Computed values

InGaO3 (C2/c) by HSE06 hybrid DFT → mean bond length between the In site and its 6 nearest neighbours 2.181 Å